DFT results

Task: estimate the r²SCAN result for Ga2Al2GeO8 in C2/m, #12.
Answer: per-atom electron population of the occupied Ge(4s) states 0.6, occupied Ge 4s band center relative to the valence band maximum -7.73 eV, per-atom electron population of the occupied Ge(4p) states 1.0, occupied Ge 4p band center relative to the valence band maximum -4.52 eV, per-atom electron population of the occupied O(2p) states 5.1 and occupied O 2p band center relative to the valence band maximum -2.68 eV

Task: estimate the r2SCAN+rVV10 result for RbK2ZnCl5 in I4/mcm, #140.
Answer: per-atom electron population of the occupied Cl(3p) states 5.7 and occupied Cl 3p band center relative to the valence band maximum -1.48 eV